La4Ru4AlGa (C2); r2SCAN+SOC; density of electronic states g(E) within roughly 0.2 eV on either side of the Fermi level 0.460 states/eV per atom
CuPdCo2O4 (P2/m); SCAN; density of electronic states g(E) within roughly 0.2 eV on either side of the Fermi level 0.252 states/eV per atom